clean Si(100)-p(2×2) with buckled dimers, reaction SnCl4 → SnCl3* + Cl*, 1.18 nm² cell by optB88-vdW//r2SCAN+rVV10 (remark: not checked against measurements) -> ΔEr for forming the adsorbed products from the non-interacting reactants -3.43 eV
N-vacancy defect near the interface of pseudomorphically strained Al0.25Ga0.75N on GaN(0001), 1.6 Å into the Al0.25Ga0.75N from interface 2, the N face, (000-1), of GaN against Al0.25Ga0.75N, at a site bonded to 1 Al + 3 Ga by TASK (remark: one site in one model; shallow levels aren't counted) -> q(EF = E_VBM), GaN 1 e, stable charge state for the Fermi level at the GaN conduction band minimum -1 e
thermal atomic layer deposition of rhodium on Rh(111) from dicarbonyl(ethylcyclopentadienyl)rhodium with HCOOH as the co-reactant, doses: 10 Pa for 2 s then 100 Pa for 10 s, with 5 s purges by a mean-field microkinetic model on optB88-vdW//rev-vdW-DF2 (worse than guessing on published processes) (remark: this model missed its lab check; the model has no sink for the precursor's carbon, so any that stays limits growth; self-limited growth, with solid C favoured) -> net Rh loading per cycle at T = 300 °C 0.60 atoms/nm², net Rh loading per cycle at T = 400 °C 6.0 atoms/nm²
H in an interstitial site at the RuAl(110)–Ti(0001) coincidence boundary, most stable site, one solute atom per 1.26 nm², matched at 10:18 surface cells, rotated by 5.3°, Ti strained by -2.2% and -4.2% by r2SCAN (remark: an idealized interface, with no sites tried inside the Ti) -> shortest H-Ti distance from the solute 1.82 Å, m_Hirshfeld of the H solute 0.00 μB, H solute Voronoi volume 9.7 Å^3
low-density non-crystalline InGaZnO4 (mass density 5.53 g/cm³), O atom (bonded to 2 Ga and 1 Zn; 2.95 Å from the defect) at an O vacancy holding two H (charge 0; as two H on metals; the missing O was bonded to 1 In and 2 Ga; nearest metals Ga at 1.6 Å, In at 2.2 Å, Ga at 2.5 Å, Zn at 2.9 Å and Ga at 3.6 Å) by r2SCAN (remark: not checked against measurements; a learned potential made the glass; with the core hole its sign may differ) -> initial-state O 1s core-level shift (CLS) from the mean O binding energy in the defect-free film 0.32 eV, initial-state O 1s core-level binding energy shift relative to the same atom in the defect-free structure 0.14 eV
clean ruthenium (0001) surface, reaction AlMe3 → C3H8Al* + H* (by C-H scission; AlMe3 = trimethylaluminium), 1.01 nm² cell by optB88-vdW//r2SCAN+rVV10 (remark: r2SCAN+rVV10 missed its lab check on barriers; a lower path may exist) -> activation energy from the adsorbed state 0.58 eV, ETS − E(separated reactants) -1.10 eV
CN* dissociation to C* and N* on CoSi2(111) terminated by Si by harmonic transition-state theory on rev-vdW-DF2 (remark: this method missed its lab check on barriers; a much lower path may exist) -> log10 of the rate constant of the forward reaction in s⁻¹ at 200 °C -11.4, log10 of the rate constant of the forward reaction in s⁻¹ at 300 °C -7.2, log10 of the rate constant of the forward reaction in s⁻¹ at 400 °C -4.3
monoclinic ZrO2 in P21/c, vacancy of O, in its lowest form at each charge by DD-r2SCAN (remark: not checked against measurements) -> relaxation volume of the defect with charge 0 -1.1 Å^3, strain derivative of the formation energy in charge state 0 under tensile biaxial strain in the (001) plane -11 meV/%, strain derivative of the defect formation energy under uniaxial tension along [100], charge state 0 0 meV/%
4H-silicon carbide, N-P pair (N(i)–P(Si)), 4H polytype, charge +1, spin 1/2, on the quasi-cubic site of Si, about C1 symmetry, nucleus: C with 1 N at 1.36 Å, 1 P at 1.73 Å and 1 Si at 1.82 Å, with the most spin by r2SCAN on HSE06 geometries (remark: in a test radical the isotropic part was over 25% off the all-electron value) -> ¹³C Fermi contact term a 122 MHz, dipolar ¹³C hyperfine coupling constant T (A∥ = a_iso + 2T) 68.0 MHz
amorphous Ta2O5 surface bearing 4.7 OH groups per nm², reaction [C2H3O2]* + MoO2Cl2 → Cl* + [C2H3O2]MoO2Cl* at a full inhibitor layer of acetic acid (bound by AcOH + OH* → C2H3O2* + H2O; 3.9 per nm²), less one molecule per cell,, 1.27 nm² cell by HSE06-D3(BJ)//r2SCAN+rVV10 (remark: not checked against measurements; one patch of a glass that a learned potential made; the slab has a lower form) -> ETS − E(separated reactants) -1.11 eV, activation energy from the adsorbed state 0.81 eV
CH3N_ads → CH3_ads + N_ads on aluminum-terminated Al3Ti(110) by optB88-vdW//rev-vdW-DF2 (remark: not checked against measurements) -> ΔE_rxn (species adsorbed separately) 0.05 eV
HfO2 (polar orthorhombic Pca2₁) doped with Mg on 3.12% of the cation sublattice and charge-balanced by vacancies on 1.56% of O sites, (111) film at 0% biaxial strain, one quasi-random Hf31MgO63 cell, uniform polarization reversal with the polar and spacer layers swapping roles by LDA (remark: not checked against measurements) -> energy of the switched state relative to the initial state, with the dopant sites unchanged 20.6 meV per formula unit, spontaneous polarisation along c, taken as half the switched charge 53.7 μC/cm²
a-LaAlO3, reaction La-O + NH3 → La-NH2 + H-O of one molecule with one La-O bond, at one 2.79 Å bond picked for a low transition state, with the attacked La bonded to 6 O, and the leaving O to 4 La at angles of 87°, 127° and 130° to the bond by PBE0-D3(BJ) on r2SCAN+rVV10 geometries (remark: the same calculation in r2SCAN+rVV10 missed its lab check on reaction energies; a learned potential made the glass; other bonds change too; the search is unsure in glasses with a metal; the attacked bond doesn't fully break) -> energy of reaction from the separated gas molecule and glass, negative when energetically favored -0.63 eV
isolated neutral Y–Rh atom pair, lowest electronic state found, head-on collision, by centre-of-mass energy by scalar-relativistic ωB97M-V (remark: not checked against measurements) -> minimum interatomic separation R_min in a collision at 1000 eV 0.670 Å, minimum interatomic separation R_min in a collision at 3000 eV 0.475 Å
silver cluster (n = 5) on a bare TiN(111) substrate with an titanium-terminated surface, lowest heaped or upright form by PBEsol (remark: the slab's magnetism may be an artefact) -> shortest intracluster Ag–Ag distance 2.76 Å, nearest-neighbor distance to a surface Ti atom 2.67 Å, net Bader charge of the cluster -2.31 e, net spin magnetisation of the cluster by Hirshfeld partitioning 0.0 μB, adhesion energy relative to the free cluster frozen in its supported geometry (positive = bound) 9.61 eV
AlN(0001), with NH2 on three in four of the top Al atoms and NH3 on the rest, carrying the product of Mo(CO)6 → Mo(CO)5* + CO, reaction Mo(CO)5* + H2 → Mo(CO)5(H2) (which leaves the surface), 1.00 nm² cell, gas at 10 Pa by transition-state theory on rev-vdW-DF2//r2SCAN+rVV10 (remark: not checked against measurements; the polar slab has an unscreened field) -> Arrhenius activation energy of the reaction from the adsorbed state at 250 °C 0.90 eV, log k (base 10, k in s⁻¹) for the surface reaction from the adsorbed state at 250 °C 2.7, log kb (base 10, backward reaction, s⁻¹) at 250 °C 8.3, log10 of the reaction probability at 250 °C -9.2
amorphous Al2O3 surface bearing 7.2 OH groups per nm², reaction [C4H10O3P]* + Mo(CO)6 → [C4H10O3P]Mo(CO)5* + CO at a full inhibitor layer of butylphosphonic acid (bound by BuPO3H2 + OH* → PC4H10O3* + H2O; 5.4 per nm²), 1.11 nm² cell by ωB97M-V//r2SCAN+rVV10 (remark: not checked against measurements; one patch of a glass that a learned potential made; the reference layer relaxed to a lower form; the slab has a lower form) -> ΔE_rxn (separated reactants → separated products) 1.13 eV
Rh on W's site in amorphous WN, mean over sites by r2SCAN (remark: a learned potential made the glass) -> QB(Rh) 0.21 e, atomic volume of Rh from Bader analysis 14.9 Å^3, magnetic moment of Rh 0.0 μB, distance from Rh to its nearest neighbor 2.01 Å
tetragonal PbTiO3 in P4mm, Na on Pb's site by HSE06 (remark: not checked against measurements) -> highest stable charge state 0.00 e, lowest stable charge state q -1 e
non-crystalline Si3N4 with surface concentrations [NH2] = 4.3 nm⁻² and [NH] = 4.3 nm⁻², etch step (*N)3Si(NH2) + H2O(g) → (*N)2Si(NH2)(OH) + *NH (H2O breaking the Si-N back bond), at the Si that starts bonded to N at 1.72, N at 1.75, N at 1.77 and N at 1.77 Å, whose 1.77 Å bond breaks, 1.16 nm² cell by transition-state theory on r2SCAN+rVV10 (remark: this method missed its lab check on barriers; a lower path may exist; its edge-sharing tetrahedra may be unusually reactive; one patch of a glass that a learned potential made; one site of one small amorphous model; the surface is metastable, as it has a lower form) -> log10(r/s⁻¹) for barrier crossing per vacant site from the gas at 1 Torr and 250 °C -14.6, log10(r/s⁻¹) for barrier crossing per vacant site from the gas at 1 Torr and 600 °C -8.2, log10(k/s⁻¹) for barrier crossing from the adsorbed state at 25 °C -26.9, log10(k/s⁻¹) for barrier crossing from the adsorbed state at 250 °C -10.3, log10(k/s⁻¹) for barrier crossing from the adsorbed state at 600 °C -1.5
a-SiO2 slab with a surface OH concentration of 4.1 per nm², reaction O-H* + SiH3(NiPr2) → O-SiH2(NiPr2)* + H2 (first ligand exchange), 1.45 nm² cell by transition-state theory on rev-vdW-DF2//r2SCAN+rVV10 (remark: r2SCAN+rVV10 missed its lab check on barriers; one patch of a glass that a learned potential made) -> log10(k/s⁻¹) from the adsorbed state at 100 °C -3.9, log10(k/s⁻¹) from the adsorbed state at 200 °C -0.4, log10(k/s⁻¹) from the adsorbed state at 300 °C 2.0, log10(k/s⁻¹) from the adsorbed state at 400 °C 3.6
gas-phase adduct of IrCl3 with CH3OH preceding protonolysis to Ir(CH3O)Cl2 and HCl, triplet by ωB97X-D3(BJ) -> length of the Ir–Cl bond that is cleaved in the reaction 2.26 Å, Mayer bond order of the reaction's scissile Ir–Cl bond 0.90, length of the H–O bond that is cleaved in the reaction 0.97 Å, Mayer bond order of the reaction's scissile H–O bond 0.92, Ir–O separation for the bond created by the reaction 2.07 Å, Mayer bond order of the new Ir–O bond made by the reaction 0.42
adsorbate-free wurtzite-type ZnO(10-10), etch step PF3(g) → F (on 2 Zn) + PF2 (on 1 O and 1 Zn) (PF3 breaking its P-F bond), 1.34 nm² cell by r2SCAN+rVV10 (remark: the saddle covers only a later part of the step) -> ZPE correction to the transition-state energy relative to the separated reactants 0.00 eV
bare buckled-dimer Ge(100), p(2×2) cell, following nitrogen adsorption to 12.5 × 10¹⁴ cm⁻², reaction 1/2 N2(g) → N(surface), 1.28 nm² cell by HSE06//r2SCAN+rVV10 (remark: r2SCAN+rVV10 missed its lab check on metals; a rebuilt layer, which a real surface needn't reach) -> mean differential reaction energy over the range from zero to this coverage 0.25 eV, mean energy change of the reaction on going from 9.4 nm⁻² to this coverage 0.21 eV